Crystal & System & Theory & Remark & Result \\
\hline
3-atom Au cluster on the bare NiAl(110) surface & lowest-energy flat-lying configuration & r2SCAN+rVV10 & - & shortest Au-Au distance within the cluster 2.86 Å; shortest distance to a surface Al atom 2.53 Å; net Bader charge on the cluster -2.00 e; net Hirshfeld spin moment on the cluster 0.0 μB; adhesion energy against the free cluster frozen in this shape (positive if bound) 7.77 eV \\
single In atom adsorbed at an A-type, square-microfaceted step of Pt(111) & - & RPBE & the same calculation in r2SCAN+rVV10 missed its lab check on metal adatoms & adsorption energy at the step's foot, from the free atom (negative if bound) -3.772 eV \\